Relaxed structures from a DFT study of interstitial O near the interface of SiO2 on the polar faces of 4H-SiC

They can include metastable forms and reference structures, such as a clean host or a free molecule. Learned potentials proposed many of the starting structures, and made any amorphous part.

A periodic cell (C91H8O64Si120, charge +2), relaxed in r2SCAN:
283
Lattice="11.0972 0 0 -0.4268 11.089 0 -0.8096 0.6209 25.9901" pbc="T T T"
C 4.068 4.659 0.471
C 4.937 1.673 0.625
C 3.178 7.656 0.579
C 10.858 0.134 0.746
C 7.972 1.075 0.709
C 1.892 2.405 0.745
C 0.974 5.324 0.701
C 6.17 6.893 0.655
C 8.285 9.049 0.677
C 5.318 9.885 0.706
C 2.325 10.585 0.735
C 10.02 3.077 0.771
C 7.046 3.915 0.757
C 9.194 6.09 0.801
C 0.191 8.31 0.786
Si 2.756 5.88 1.097
Si 3.631 2.926 1.204
Si 5.749 5.154 1.226
Si 4.897 8.158 1.206
Si 7.049 10.36 1.219
Si 6.602 2.201 1.321
Si 7.864 7.345 1.319
Si 1.903 8.842 1.307
Si 4.039 11.084 1.321
Si 1.464 0.681 1.355
Si 0.611 3.601 1.361
Si 8.749 4.341 1.372
Si -0.216 6.609 1.418
Si 9.99 9.521 1.351
Si 9.644 1.39 1.471
C 2.765 5.874 3.101
C 4.906 8.176 3.087
C 1.474 0.685 3.245
C 6.6 2.183 3.219
C 3.623 2.924 3.152
C 5.728 5.144 3.177
C 7.882 7.337 3.22
C 1.913 8.823 3.216
C 10.007 9.537 3.243
C 7.049 10.352 3.155
C 4.043 11.077 3.21
C 9.61 1.413 3.313
C 0.628 3.633 3.251
C 8.736 4.379 3.255
C -0.206 6.588 3.282
Si 4.477 6.45 3.498
Si 6.181 0.456 3.833
Si 3.184 1.202 3.835
Si 5.308 3.4 3.824
Si 2.348 4.142 3.802
Si 7.441 5.615 3.84
Si 1.509 7.092 3.841
Si 6.62 8.62 3.773
Si 3.607 9.36 3.805
Si 0.217 1.912 3.903
Si 8.306 2.65 3.875
Si 10.45 4.86 3.88
Si 9.592 7.821 3.872
Si 0.622 10.042 3.863
Si 8.741 10.775 3.873
O 4.572 6.901 5.232
C 6.178 0.41 5.738
C 3.172 1.179 5.747
C 5.316 3.304 5.74
C 2.317 4.078 5.731
C 7.421 5.592 5.749
C 6.628 8.608 5.698
C 3.596 9.367 5.724
C 0.199 1.887 5.785
C 8.303 2.632 5.765
C 10.441 4.851 5.767
C 1.514 7.063 5.756
C 9.581 7.805 5.762
C 0.626 10.021 5.764
C 8.743 10.764 5.762
C 4.346 5.891 6.092
Si 1.477 0.66 6.405
Si 9.584 1.395 6.39
Si 6.615 2.099 6.389
Si 3.603 2.866 6.405
Si 0.6 3.602 6.397
Si 8.737 4.352 6.382
Si -0.231 6.578 6.382
Si 7.864 7.327 6.367
Si 4.95 8.342 6.359
Si 1.909 8.802 6.395
Si 10.015 9.53 6.398
Si 7.052 10.311 6.392
Si 4.032 11.074 6.387
Si 5.847 4.919 6.482
Si 2.572 5.743 6.535
C 7.855 7.322 8.235
C 4.87 8.013 8.202
C 1.475 0.659 8.292
C 9.574 1.377 8.262
C 6.587 2.104 8.271
C 3.608 2.868 8.297
C 0.631 3.612 8.272
C 8.729 4.344 8.258
C 5.738 5.061 8.329
C -0.222 6.57 8.257
C 1.905 8.787 8.277
C 10.008 9.525 8.28
C 7.015 10.267 8.28
C 4.032 11.013 8.281
C 2.71 5.802 8.38
Si 9.154 6.103 8.846
Si 7.878 0.9 8.939
Si 1.899 2.383 8.948
Si 10.032 3.086 8.875
Si 7.02 3.811 8.895
Si 6.173 6.81 8.899
Si 3.162 7.552 8.932
Si 0.189 8.292 8.917
Si 8.298 9.035 8.916
Si 5.309 9.786 8.923
Si 2.325 10.515 8.928
Si -0.667 11.254 8.923
Si 4.884 1.637 8.964
Si 4.018 4.57 8.979
Si 1.001 5.319 8.981
C 10.043 3.08 10.731
C 6.985 3.827 10.731
C 9.152 6.108 10.69
C 7.873 0.905 10.84
C 1.9 2.397 10.847
C 6.155 6.818 10.788
C 3.188 7.554 10.827
C 0.187 8.282 10.802
C 8.291 9.031 10.803
C 5.302 9.761 10.817
C 2.32 10.511 10.809
C -0.674 11.261 10.809
C 4.876 1.635 10.883
C 4.029 4.59 10.86
C 1.028 5.325 10.865
Si 8.736 4.345 11.137
Si 1.464 0.661 11.432
Si 5.766 5.079 11.424
Si -0.272 6.554 11.437
Si 7.873 7.289 11.413
Si 1.888 8.788 11.44
Si 10.008 9.531 11.42
Si 9.581 1.409 11.483
Si 6.601 2.139 11.491
Si 3.592 2.88 11.538
Si 0.593 3.601 11.498
Si 2.751 5.83 11.489
Si 4.892 8.044 11.486
Si 7.016 10.261 11.458
Si 4.012 10.981 11.496
C 8.73 4.324 12.858
C 1.47 0.662 13.281
C 5.807 5.069 13.293
C -0.298 6.524 13.329
C 7.889 7.258 13.302
C 1.869 8.783 13.307
C 10.007 9.545 13.283
C 7.01 10.264 13.339
C 6.611 2.16 13.411
C 0.556 3.61 13.436
C 2.773 5.848 13.384
C 4.91 8.041 13.416
C 4.013 10.962 13.408
C 9.577 1.438 13.451
C 3.575 2.905 13.485
Si 7.625 5.427 13.83
Si 8.347 2.862 13.918
Si 10.191 4.78 13.889
Si 1.411 7.063 13.928
Si 9.583 7.806 13.881
Si 0.609 10.032 13.912
Si 6.159 0.408 13.992
Si 3.157 1.128 13.985
Si 0.22 1.857 14.022
Si 5.34 3.399 13.996
Si 4.545 6.287 13.953
Si 6.651 8.514 13.989
Si 8.719 10.763 13.954
Si 2.238 4.182 14.075
Si 3.547 9.201 14.056
C 8.71 4.396 15.176
H 1.248 7.143 15.373
O 9.519 7.941 15.506
O 6.039 0.406 15.6
O 2.958 1.003 15.61
O 5.505 3.619 15.619
O 4.788 6.155 15.575
O 6.973 8.556 15.616
O 0.662 10.201 15.553
O 8.717 10.512 15.581
O 0.433 1.649 15.674
O 1.979 4.472 15.681
O 3.317 8.923 15.664
Si 8.469 9.005 16.165
Si 1.53 0.531 16.25
H 8.69 4.442 16.262
Si 5.177 4.907 16.554
H 10.414 1.769 17.128
Si 2.385 5.123 17.125
O 2.43 6.739 17.109
Si 3.074 8.233 17.136
Si 6.218 0.733 17.165
O 7.448 1.771 17.299
O 3.866 4.557 17.427
O 6.268 5.278 17.676
O 8.738 8.965 17.727
O 4.883 1.446 17.759
O 4.541 8.165 17.793
O 1.226 11.503 17.845
O 6.078 10.392 17.884
O 10.008 1.522 17.969
O 2.088 9.103 18.077
O 1.481 4.562 18.341
Si 8.595 2.156 18.377
O 8.717 3.779 18.494
O 8.945 6.483 18.695
Si 5.571 9.052 18.654
Si 8.381 7.981 18.959
Si 1.471 10.319 18.956
O 6.769 8.052 19.067
Si 4.555 2.206 19.16
O 2.992 2.59 19.288
Si 5.885 5.031 19.277
O 5.49 3.474 19.425
Si 8.704 5.074 19.473
O 0.045 10.014 19.636
Si 1.877 3.684 19.662
O 8.133 1.471 19.77
H 4.833 5.923 19.754
O 4.832 9.538 19.992
O 7.238 5.219 20.147
O 0.53 2.973 20.216
O 2.488 10.659 20.192
O 4.962 1.15 20.306
O 9.039 8.581 20.295
O 9.813 4.865 20.623
Si 4.044 10.753 20.68
Si 10.076 9.705 20.807
O 2.428 4.649 20.877
Si 8.656 1.18 21.263
Si -0.521 3.6 21.291
O 9.237 10.998 21.297
O 9.507 2.485 21.733
O 1.047 6.716 21.73
O -0.229 9.061 22.071
O 7.343 0.944 22.205
Si 1.636 5.261 22.154
O 4.513 10.658 22.234
O 0.395 4.238 22.497
Si 0.193 7.663 22.724
Si 5.62 11.528 23.048
O 9.964 6.828 23.187
O 2.523 5.535 23.491
O 5.223 1.569 23.835
O 1.145 7.936 24.02
O 8.823 4.496 24.091
O 4.133 3.725 24.196
O 3.95 8.212 24.239
O 6.703 8.262 24.243
O 9.778 2.066 24.314
O 5.09 6.011 24.28
O 2.397 10.15 24.305
O 8.725 10.398 24.318
O 6.173 10.671 24.298
O 0.006 11.263 24.315
O 2.618 1.624 24.359
Si 9.593 5.907 24.446
Si 3.686 5.199 24.556
Si 4.08 2.232 24.721
Si 2.445 8.59 24.709
Si 5.339 7.537 24.764
Si 7.333 9.689 24.802
Si 1.505 11.348 24.872
Si 9.64 11.654 24.862
Si 8.803 3.155 25.023
O 7.446 2.182 25.31
O -0.094 5.678 25.271
O 8.566 6.798 25.349
H 0.999 3.037 25.639
H 4.487 10.568 25.606
H 6.272 4.519 25.651
H -0.641 8.877 25.68

A periodic cell (C91H8O64Si120, charge +1, net moment 1 μB), relaxed in r2SCAN:
283
Lattice="11.0972 0 0 -0.4268 11.089 0 -0.8096 0.6209 25.9901" pbc="T T T"
C 4.077 4.617 0.463
C 4.946 1.623 0.63
C 3.181 7.614 0.594
C 10.87 0.091 0.746
C 7.988 1.009 0.714
C 1.906 2.365 0.745
C 7.081 3.844 0.691
C 0.981 5.283 0.695
C 6.174 6.846 0.658
C 8.292 9.004 0.681
C 2.334 10.544 0.743
C 10.043 3.025 0.768
C 9.198 6.045 0.796
C 0.198 8.272 0.791
C 5.319 9.809 0.758
Si 2.76 5.838 1.108
Si 3.643 2.888 1.208
Si 5.791 5.081 1.186
Si 6.623 2.146 1.306
Si 7.864 7.302 1.326
Si 4.89 8.077 1.278
Si 1.91 8.804 1.322
Si 7.052 10.296 1.251
Si 4.047 11.032 1.342
Si 1.475 0.645 1.361
Si 0.628 3.562 1.365
Si 8.766 4.287 1.352
Si -0.212 6.568 1.414
Si 9.996 9.482 1.357
Si 9.655 1.341 1.477
C 5.804 5.035 3.066
C 2.752 5.834 3.072
C 1.482 0.658 3.248
C 6.625 2.116 3.201
C 3.637 2.893 3.151
C 8.767 4.326 3.231
C 7.878 7.3 3.221
C 4.879 8.057 3.176
C 1.912 8.797 3.227
C 10.008 9.505 3.246
C 7.042 10.279 3.184
C 4.046 11.025 3.228
C 9.622 1.365 3.318
C 0.647 3.6 3.255
C -0.213 6.559 3.274
Si 4.514 6.262 3.577
Si 6.186 0.405 3.841
Si 3.194 1.176 3.842
Si 5.345 3.346 3.793
Si 2.367 4.135 3.803
Si 7.474 5.559 3.807
Si 1.501 7.067 3.832
Si 6.581 8.54 3.82
Si 3.61 9.3 3.849
Si 0.227 1.887 3.907
Si 8.321 2.608 3.868
Si 10.466 4.829 3.873
Si 9.582 7.792 3.873
Si 0.62 10.022 3.868
Si 8.732 10.731 3.885
C 4.779 5.994 5.351
C 6.175 0.387 5.744
C 5.362 3.288 5.712
C 2.391 4.199 5.742
C 7.529 5.551 5.715
C 1.415 7.113 5.747
C 6.524 8.518 5.745
C 3.174 1.215 5.751
C 0.213 1.91 5.788
C 8.318 2.612 5.756
C 10.471 4.846 5.759
C 9.544 7.815 5.762
C 3.565 9.386 5.762
C 0.599 10.051 5.769
C 8.713 10.742 5.773
O 3.997 6.808 6.176
Si 5.893 4.947 6.336
Si 1.48 0.685 6.406
Si 9.589 1.387 6.385
Si 6.621 2.086 6.374
Si 3.639 2.918 6.387
Si 0.653 3.638 6.389
Si 8.779 4.33 6.368
Si -0.276 6.591 6.375
Si 7.842 7.3 6.364
Si 1.866 8.84 6.4
Si 9.995 9.533 6.402
Si 7.01 10.266 6.404
Si 4.022 11.09 6.394
Si 2.535 5.893 6.518
Si 4.835 8.307 6.513
C 8.73 4.361 8.247
C 5.71 5.131 8.206
C 7.846 7.338 8.237
C 1.473 0.686 8.295
C 9.576 1.397 8.258
C 6.583 2.132 8.259
C 3.611 2.907 8.284
C 0.639 3.641 8.268
C 2.707 5.865 8.349
C -0.236 6.593 8.255
C 4.869 8.126 8.339
C 1.889 8.819 8.29
C 9.999 9.544 8.286
C 7.006 10.29 8.296
C 4.027 11.05 8.296
Si 6.99 3.865 8.842
Si 9.144 6.121 8.842
Si 7.876 0.929 8.93
Si 1.905 2.415 8.938
Si 10.033 3.109 8.865
Si 4.018 4.623 8.922
Si 6.153 6.851 8.893
Si 0.178 8.314 8.92
Si 8.287 9.055 8.918
Si 2.322 10.547 8.934
Si -0.67 11.275 8.921
Si 4.879 1.676 8.954
Si 1.006 5.353 8.966
Si 3.157 7.604 8.97
Si 5.306 9.838 8.98
C 10.04 3.107 10.724
C 6.971 3.866 10.69
C 9.145 6.133 10.688
C 7.87 0.938 10.838
C 1.898 2.427 10.841
C 4.026 4.631 10.827
C 6.148 6.845 10.789
C 0.179 8.309 10.808
C 8.282 9.058 10.81
C 2.317 10.542 10.819
C -0.677 11.287 10.811
C 4.87 1.671 10.879
C 1.027 5.356 10.856
C 3.175 7.59 10.854
C 5.3 9.813 10.863
Si 8.72 4.368 11.121
Si 1.461 0.692 11.431
Si 5.758 5.11 11.406
Si -0.279 6.578 11.43
Si 7.866 7.313 11.409
Si 10 9.558 11.42
Si 9.578 1.439 11.476
Si 6.596 2.18 11.469
Si 3.59 2.92 11.517
Si 0.588 3.632 11.486
Si 2.748 5.86 11.482
Si 4.89 8.08 11.491
Si 1.878 8.821 11.45
Si 7.014 10.299 11.471
Si 4.008 11.023 11.509
C 8.724 4.352 12.844
C 1.464 0.694 13.285
C 5.801 5.096 13.283
C -0.303 6.551 13.326
C 7.885 7.286 13.303
C 1.862 8.814 13.319
C 10.002 9.575 13.287
C 6.607 2.192 13.398
C 0.55 3.64 13.431
C 2.77 5.875 13.381
C 4.907 8.071 13.426
C 7.011 10.296 13.352
C 4.005 10.999 13.423
C 9.572 1.468 13.451
C 3.57 2.938 13.476
Si 7.622 5.453 13.821
Si 8.342 2.894 13.906
Si 10.179 4.808 13.878
Si 4.542 6.314 13.948
Si 1.406 7.089 13.925
Si 9.579 7.833 13.877
Si 0.603 10.063 13.914
Si 6.156 0.444 13.988
Si 3.15 1.165 13.987
Si 0.213 1.889 14.02
Si 5.335 3.428 13.983
Si 6.65 8.543 13.992
Si 8.717 10.794 13.96
Si 2.233 4.21 14.066
Si 3.542 9.233 14.059
C 8.702 4.422 15.17
H 1.246 7.161 15.371
O 9.521 7.966 15.505
O 6.043 0.445 15.599
O 2.945 1.049 15.616
O 5.499 3.639 15.612
O 4.784 6.176 15.573
O 6.975 8.582 15.621
O 0.659 10.233 15.558
O 8.723 10.539 15.59
O 0.42 1.679 15.677
O 1.978 4.494 15.677
O 3.314 8.954 15.671
Si 8.473 9.029 16.163
Si 1.522 0.565 16.251
H 8.681 4.463 16.256
Si 5.174 4.926 16.546
H 10.395 1.773 17.117
Si 2.384 5.143 17.119
O 2.429 6.759 17.111
Si 3.07 8.254 17.134
Si 6.214 0.754 17.164
O 7.439 1.794 17.317
O 3.865 4.578 17.426
O 6.265 5.292 17.672
O 8.743 8.978 17.728
O 1.644 0.432 17.849
O 4.877 1.457 17.765
O 4.536 8.182 17.795
O 6.077 10.409 17.875
O 10.003 1.533 17.968
O 2.085 9.12 18.081
O 1.479 4.581 18.335
Si 8.593 2.163 18.39
O 8.713 3.785 18.517
Si 5.57 9.072 18.648
O 8.941 6.493 18.703
Si 8.379 7.995 18.958
Si 1.468 10.336 18.958
O 6.767 8.07 19.062
Si 4.547 2.221 19.161
O 2.982 2.601 19.28
Si 5.876 5.048 19.272
O 5.478 3.492 19.425
Si 8.696 5.086 19.486
O 0.049 10.02 19.65
Si 1.869 3.698 19.654
H 4.826 5.943 19.745
O 8.139 1.461 19.779
O 4.835 9.564 19.986
O 7.225 5.237 20.148
O 0.517 2.992 20.202
O 2.489 10.678 20.19
O 4.955 1.173 20.314
O 9.034 8.593 20.295
O 9.8 4.878 20.641
Si 4.044 10.772 20.683
Si 10.081 9.703 20.82
O 2.427 4.653 20.871
Si 8.66 1.176 21.275
Si -0.527 3.608 21.292
O 9.25 11.002 21.312
O 9.504 2.49 21.73
O 1.047 6.71 21.736
O -0.236 9.041 22.079
O 7.349 0.929 22.215
Si 1.641 5.257 22.157
O 4.512 10.666 22.234
O 0.401 4.231 22.494
Si 0.189 7.644 22.74
Si 5.626 11.512 23.066
O 9.963 6.796 23.188
O 2.531 5.523 23.487
O 5.241 1.558 23.852
O 1.14 7.916 24.034
O 8.837 4.444 24.091
O 4.102 3.686 24.187
O 3.946 8.166 24.238
O 6.698 8.229 24.244
O 9.818 2.022 24.301
O 5.093 5.973 24.282
O 2.414 10.11 24.316
O 8.72 10.365 24.317
O 6.166 10.631 24.299
O 0.016 11.199 24.323
O 2.623 1.575 24.356
Si 9.592 5.866 24.446
Si 3.684 5.166 24.563
Si 4.077 2.197 24.732
Si 2.452 8.551 24.73
Si 5.337 7.501 24.775
Si 7.33 9.653 24.811
Si 1.514 11.302 24.885
Si 9.652 11.608 24.866
Si 8.835 3.098 25.025
O 7.503 2.085 25.308
O -0.094 5.641 25.264
O 8.558 6.756 25.34
H 1.011 2.999 25.64
H 6.338 4.413 25.589
H -0.629 8.848 25.685
H 4.481 10.458 25.655

A periodic cell (C91H8O64Si120, charge +1, net moment 1 μB), relaxed in r2SCAN:
283
Lattice="11.0972 0 0 -0.4268 11.089 0 -0.8096 0.6209 25.9901" pbc="T T T"
C 4.084 4.608 0.461
C 4.952 1.613 0.63
C 3.192 7.604 0.603
C 10.877 0.084 0.747
C 7.997 1.001 0.711
C 1.912 2.357 0.746
C 7.094 3.832 0.68
C 0.993 5.277 0.708
C 6.185 6.838 0.656
C 8.3 8.998 0.68
C 2.341 10.536 0.748
C 10.052 3.018 0.768
C 9.209 6.039 0.797
C 0.207 8.265 0.793
C 5.327 9.797 0.77
Si 2.774 5.829 1.118
Si 3.648 2.877 1.208
Si 5.805 5.068 1.163
Si 6.631 2.137 1.301
Si 8.777 4.28 1.349
Si 7.877 7.296 1.324
Si 4.902 8.064 1.286
Si 1.917 8.797 1.33
Si 7.062 10.29 1.253
Si 4.053 11.023 1.348
Si 1.481 0.637 1.365
Si 0.636 3.554 1.369
Si -0.202 6.563 1.421
Si 10.005 9.476 1.36
Si 9.663 1.335 1.477
C 5.819 5.022 3.042
C 3.641 2.881 3.149
C 2.784 5.823 3.109
C 6.631 2.109 3.197
C 8.775 4.321 3.228
C 7.892 7.296 3.218
C 4.894 8.031 3.205
C 1.921 8.788 3.23
C 10.015 9.501 3.248
C 7.05 10.277 3.182
C 4.053 11.012 3.232
C 1.487 0.652 3.25
C 9.627 1.363 3.317
C 0.651 3.594 3.255
C -0.197 6.553 3.278
Si 4.544 6.244 3.525
Si 6.191 0.399 3.844
Si 3.199 1.163 3.847
Si 5.348 3.334 3.781
Si 2.368 4.114 3.818
Si 7.489 5.557 3.794
Si 6.604 8.542 3.831
Si 0.23 1.881 3.911
Si 8.326 2.604 3.868
Si 10.474 4.825 3.876
Si 1.513 7.064 3.855
Si 9.596 7.788 3.877
Si 3.614 9.289 3.867
Si 0.628 10.015 3.874
Si 8.741 10.73 3.889
O 4.897 5.895 5.181
C 6.175 0.397 5.743
C 5.347 3.313 5.706
C 2.36 4.161 5.743
C 7.505 5.566 5.708
C 6.562 8.551 5.742
C 3.177 1.208 5.753
C 0.207 1.903 5.789
C 8.312 2.618 5.755
C 10.463 4.847 5.76
C 1.415 7.11 5.756
C 9.551 7.813 5.763
C 3.569 9.383 5.768
C 0.606 10.045 5.772
C 8.721 10.751 5.774
C 4.147 6.649 6.077
Si 5.901 4.942 6.319
Si 1.479 0.681 6.407
Si 9.587 1.389 6.386
Si 6.613 2.093 6.373
Si 3.62 2.913 6.388
Si 0.645 3.629 6.389
Si 8.772 4.337 6.368
Si -0.269 6.591 6.381
Si 7.846 7.32 6.364
Si 1.878 8.828 6.405
Si 10 9.534 6.403
Si 7.019 10.275 6.402
Si 4.023 11.081 6.398
Si 2.569 5.867 6.508
Si 4.861 8.264 6.491
C 8.722 4.368 8.243
C 5.69 5.148 8.173
C 7.841 7.343 8.236
C 1.469 0.688 8.296
C 9.57 1.401 8.258
C 6.575 2.137 8.255
C 3.604 2.909 8.283
C 0.63 3.643 8.268
C -0.243 6.595 8.259
C 4.865 8.138 8.348
C 1.886 8.82 8.293
C 9.996 9.547 8.287
C 7.003 10.296 8.295
C 4.023 11.054 8.298
C 2.688 5.864 8.365
Si 6.985 3.869 8.83
Si 9.138 6.129 8.842
Si 7.871 0.933 8.929
Si 1.897 2.418 8.938
Si 10.027 3.113 8.865
Si 3.999 4.63 8.92
Si 6.143 6.868 8.889
Si 0.176 8.316 8.921
Si 8.282 9.062 8.917
Si 2.319 10.548 8.934
Si -0.674 11.279 8.921
Si 4.871 1.679 8.953
Si 0.998 5.356 8.971
Si 3.156 7.602 8.965
Si 5.3 9.841 8.979
C 10.032 3.111 10.723
C 6.961 3.876 10.679
C 9.139 6.138 10.687
C 7.864 0.944 10.836
C 1.891 2.431 10.841
C 4.021 4.634 10.825
C 6.144 6.848 10.786
C 0.174 8.312 10.809
C 8.277 9.063 10.809
C 2.312 10.545 10.82
C -0.683 11.292 10.811
C 4.864 1.676 10.876
C 1.017 5.358 10.86
C 3.17 7.593 10.854
C 5.296 9.82 10.864
Si 8.713 4.374 11.117
Si 1.456 0.695 11.431
Si 5.75 5.116 11.404
Si -0.285 6.582 11.431
Si 7.86 7.318 11.407
Si 1.874 8.823 11.449
Si 9.995 9.561 11.42
Si 9.572 1.443 11.474
Si 6.588 2.186 11.463
Si 3.584 2.924 11.516
Si 0.581 3.635 11.487
Si 2.741 5.864 11.479
Si 4.884 8.085 11.488
Si 7.009 10.303 11.47
Si 4.003 11.026 11.509
C 8.715 4.355 12.84
C 1.458 0.698 13.285
C 5.795 5.1 13.28
C -0.309 6.554 13.326
C 7.879 7.29 13.302
C 1.857 8.817 13.319
C 9.997 9.579 13.287
C 9.566 1.472 13.45
C 6.601 2.197 13.393
C 0.544 3.642 13.432
C 2.764 5.877 13.38
C 4.902 8.075 13.425
C 7.006 10.301 13.352
C 4 11.003 13.423
C 3.564 2.942 13.474
Si 7.615 5.457 13.818
Si 8.335 2.897 13.903
Si 10.172 4.811 13.874
Si 4.536 6.318 13.945
Si 1.4 7.092 13.924
Si 9.574 7.836 13.877
Si 0.599 10.066 13.914
Si 6.151 0.448 13.985
Si 3.144 1.169 13.986
Si 0.207 1.892 14.02
Si 5.329 3.432 13.979
Si 6.644 8.547 13.991
Si 8.712 10.798 13.959
Si 2.228 4.214 14.064
Si 3.538 9.236 14.057
C 8.695 4.425 15.166
H 1.241 7.163 15.37
O 9.516 7.969 15.505
O 6.041 0.453 15.597
O 2.941 1.054 15.616
O 5.495 3.641 15.609
O 4.78 6.178 15.571
O 6.971 8.587 15.621
O 0.655 10.235 15.558
O 8.719 10.543 15.59
O 0.414 1.68 15.678
O 1.975 4.496 15.676
O 3.312 8.957 15.67
Si 8.468 9.033 16.163
Si 1.517 0.567 16.25
H 8.675 4.466 16.252
Si 5.171 4.928 16.543
H 10.391 1.771 17.115
Si 2.381 5.145 17.116
O 2.426 6.761 17.111
Si 3.069 8.255 17.132
Si 6.212 0.756 17.163
O 7.436 1.797 17.321
O 3.862 4.58 17.425
O 6.263 5.293 17.669
O 8.741 8.98 17.728
O 1.641 0.433 17.848
O 4.875 1.456 17.766
O 4.535 8.182 17.794
O 6.076 10.409 17.87
O 10.001 1.534 17.968
O 2.086 9.122 18.081
O 1.477 4.582 18.333
Si 8.592 2.164 18.391
O 8.713 3.786 18.519
Si 5.569 9.073 18.645
O 8.94 6.495 18.704
Si 8.378 7.998 18.957
Si 1.468 10.338 18.956
O 6.766 8.072 19.062
Si 4.545 2.222 19.16
O 2.979 2.6 19.278
Si 5.873 5.049 19.268
O 5.475 3.494 19.423
Si 8.694 5.088 19.486
Si 1.867 3.698 19.65
H 4.824 5.945 19.743
O 0.051 10.019 19.651
O 8.14 1.462 19.782
O 4.836 9.567 19.983
O 7.222 5.239 20.146
O 0.515 2.994 20.201
O 2.489 10.68 20.19
O 4.954 1.177 20.316
O 9.034 8.595 20.295
O 9.797 4.88 20.643
Si 4.044 10.774 20.681
Si 10.082 9.702 20.821
O 2.428 4.652 20.867
Si 8.663 1.175 21.277
Si -0.528 3.61 21.292
O 9.254 11.002 21.315
O 9.505 2.49 21.734
O 1.056 6.713 21.735
O -0.234 9.039 22.08
O 7.353 0.925 22.218
Si 1.645 5.256 22.153
O 4.513 10.665 22.233
O 0.403 4.234 22.492
Si 0.198 7.645 22.741
Si 5.63 11.506 23.066
O 9.978 6.791 23.193
O 2.537 5.52 23.483
O 5.248 1.552 23.856
O 1.149 7.916 24.036
O 8.857 4.439 24.095
O 4.105 3.679 24.188
O 3.953 8.159 24.24
O 6.708 8.222 24.243
O 9.833 2.016 24.302
O 5.098 5.966 24.283
O 2.428 10.105 24.328
O 8.725 10.362 24.315
O 6.167 10.621 24.299
O 0.024 11.185 24.327
O 2.626 1.567 24.358
Si 9.611 5.862 24.452
Si 3.687 5.159 24.559
Si 4.08 2.189 24.733
Si 2.461 8.545 24.736
Si 5.346 7.496 24.772
Si 7.336 9.648 24.809
Si 1.521 11.295 24.891
Si 9.66 11.601 24.867
Si 8.849 3.091 25.025
O 7.516 2.076 25.306
O -0.075 5.643 25.273
O 8.574 6.751 25.342
H 1.014 2.99 25.641
H 6.356 4.395 25.58
H -0.62 8.842 25.688
H 4.485 10.435 25.667
